Calculated properties

* GaN, Ti-for-Ga substitution (TiGa), net spin 0 μB at charge +1 and 1 μB at charge 0: r2SCAN + one-dimensional multiphonon theory with HSE06 coupling (remark: one charge would lose its carrier to a band; other routes probably dominate; depends on where the coupling is taken; such values missed their lab check badly, and real capture can be far faster) direct nonradiative multiphonon electron capture cross section at T = 300 K, initial charge state +1 1.6e-23 cm²
* monoclinic HfO$_2$ (P2$_1$/c), Au-for-Hf substitution (AuHf), net spin 0 μB at charge -3 and 1 μB at charge -4: DD-r2SCAN + one-dimensional multiphonon theory with HSE06 coupling (remark: it has rearranged away from the named sites; one charge is never the lowest (negative U); the repulsion is overstated; such values missed their lab check badly, and real capture can be far faster) direct nonradiative multiphonon electron capture cross section at T = 300 K, initial charge state -3 1.4e-22 cm²
* InGaZnO4 (P2/m), Os on Ga's site, with its cations ordered, net spin 2 μB at charge +3 and 1 μB at charge +2: r2SCAN + one-dimensional multiphonon theory with HSE06 coupling (remark: the carrier changes its orbital on the way; other routes probably dominate; the repulsion is overstated; such values missed their lab check badly, and real capture can be far faster) direct non-radiative multiphonon capture cross-section for holes at 300 K, defect initially in charge state +2 1.5e-23 cm²
* α-quartz SiO$_2$, Ga–H complex (Ga$_{Si}$–H$_{i}$), net spin 1 μB at charge -1 and 0 μB at charge -2, in a metastable form at charge -2: DD-r2SCAN + one-dimensional multiphonon theory with HSE06 coupling (remark: it has rearranged away from the named sites; one charge is never the lowest (negative U); the pair isn't bound at some charges; the repulsion is overstated; such values missed their lab check badly, and real capture can be far faster) direct nonradiative multiphonon electron capture cross section at T = 300 K, initial charge state -1 2.1e-17 cm²
* Si, N on a lattice site (NSi), net spin 1 μB at charge 0 and 0 μB at charge -1: HSE06 + one-dimensional multiphonon theory (remark: such values missed their lab check badly, and real capture can be far faster) direct nonradiative multiphonon electron capture cross section at T = 300 K, initial charge state 0 5.5e-14 cm², direct nonradiative multiphonon electron capture cross section at T = 150 K, initial charge state 0 8.9e-14 cm², direct nonradiative multiphonon electron capture cross section at T = 450 K, initial charge state 0 4e-14 cm², nonradiative electron capture coefficient at 300 K, direct multiphonon emission, for a center initially in charge state 0 1.1e-06 cm³/s, thermal activation energy of σ$_n$ near 300 K, electron capture at q = 0 -0.02 eV
* β-Si$_3$N$_4$, native Si interstitial (Si$_{i}$), net spin 1 μB at charge -3 and 0 μB at charge -4, in a metastable form at charge -3: DD-r2SCAN + one-dimensional multiphonon theory with HSE06 coupling (remark: an unsure charge correction; the repulsion is overstated; such values missed their lab check badly, and real capture can be far faster) direct nonradiative multiphonon electron capture cross section at T = 300 K, initial charge state -3 8.7e-23 cm²
* 4H-SiC, Rh interstitial (Rh$_{i}$), net spin 1 μB at charge 0 and 0 μB at charge -1: DD-r2SCAN + one-dimensional multiphonon theory with HSE06 coupling (remark: the carrier changes its orbital on the way; from an extrapolated curve; other routes probably dominate; depends on where the coupling is taken; such values missed their lab check badly, and real capture can be far faster) direct non-radiative multiphonon capture cross-section for holes at 300 K, defect initially in charge state -1 2.2e-18 cm²